DFT results

1. BaCa2O9Ta3 (#164): SevenNet-l3i5 (machine-learned potential) (remark: doubtful: the cell and its end members may not have kept one structure) enthalpy of mixing ΔH_mix from the Pm-3m end members BaTaO3 and CaTaO3 -1.657 meV atom⁻¹